Simulation summary

Crystal	Symmetry	Method	Remark	Result
AsNbV	Pnma	r2SCAN	-	elastic constant (C11) 301 GPa; elastic constant (C12) 184 GPa; elastic constant (C13) 131 GPa; elastic constant (C22) 270 GPa; elastic constant (C23) 137 GPa; elastic constant (C33) 340 GPa
Ag2Cl8HfK	P-1	r2SCAN+rVV10	-	plasma frequency 1.38 eV; rms Fermi velocity 3.72 ×10⁵ m/s; resistivity times mean free path 96.0 ×10⁻¹⁶ Ω m²; lowest plasma frequency 0.06 eV; highest plasma frequency 2.39 eV; resistivity times mean free path along best axis 32.1 ×10⁻¹⁶ Ω m²
Li4Te8UY3	R-3m	r2SCAN+rVV10	-	volume 28.8 Å³/atom
LaRh6Ga12	R-3m	r2SCAN	-	interband ε2 (0.5 eV) 71; interband ε2 (0.75 eV) 40; interband ε2 (1 eV) 35; interband ε2 (1.25 eV) 31; interband ε2 (1.5 eV) 23; interband ε2 (2 eV) 18
Sc6As2Te3S	C2/m	r2SCAN	-	reflectance (450 nm) 30 %; reflectance (550 nm) 31 %; reflectance (633 nm) 35 %; reflectance (650 nm) 35 %
Sr3Zn2Sb4	C2/m	r2SCAN+rVV10	-	reflectance (450 nm) 45 %; reflectance (550 nm) 43 %; reflectance (633 nm) 39 %; reflectance (650 nm) 38 %
Hf4ZrRh5	P4/mmm	r2SCAN	-	plasma frequency 5.18 eV; rms Fermi velocity 4.74 ×10⁵ m/s; resistivity times mean free path 9.23 ×10⁻¹⁶ Ω m²; lowest plasma frequency 2.96 eV; highest plasma frequency 5.99 eV; resistivity times mean free path along best axis 7.01 ×10⁻¹⁶ Ω m²
HT-clinoenstatite MgO3Si	-	r2SCAN	-	mean Bader basin volume (Mg) 4.8 Å³; mean Bader basin volume (Si) 2.8 Å³; mean Bader basin volume (O) 15.4 Å³
BaCa12Sr3	P4/mmm	r2SCAN	-	log moment slope with log volume 1.43; hydrostatic bulk modulus 15.4 GPa
Y2TiRuSi2	P-4m2	r2SCAN	-	site moments (Y) 0.15 μB; site moments (Ti) 0.11 μB; site moments (Ru) -0.18 μB
Ru4Si3Zn	P4/mmm	r2SCAN	metallic, and in good metals electrons carry most of the heat	bulk over shear modulus 2.19; longitudinal sound speed 6.79 km/s; transverse sound speed 3.62 km/s; mean sound speed 4.05 km/s; Debye temperature 519 K; minimum lattice thermal conductivity 1.4 W/(m K)
V6Ni16Si7	Fm-3m	r2SCAN with spin–orbit coupling	-	orbital moments (spins along c, V) -0.015 μB; orbital moments (spins along a, V) -0.015 μB
CrO4P	Pnma	r2SCAN with spin–orbit coupling	-	magnetic anisotropy constant 0.037 MJ/m³; magnetic anisotropy energy 0.015 meV per magnetic atom; spin magnetisation 0.54 T
Cl6CoKMo	C2	r2SCAN+U+rVV10	-	energy above hull 13 meV/atom; density 2.83 g/cm³
Cu2O6TeTl2	C2/m	r2SCAN	-	electron effective mass 6.50 m_e
As2Rb2Sn	Ibam	r2SCAN+rVV10	-	elastic constant (C11) 33.2 GPa; elastic constant (C12) 16.3 GPa; elastic constant (C13) 10.5 GPa; elastic constant (C22) 39.3 GPa; elastic constant (C23) 5.7 GPa; elastic constant (C33) 53.8 GPa